DFT results

compound	space group	method	theoretical smallest direct gap [eV]
monoclinic PbSr3F8	C2/m	PBE+D3	5.355
rhombohedral NaNbN2	R-3m	MS2	1.560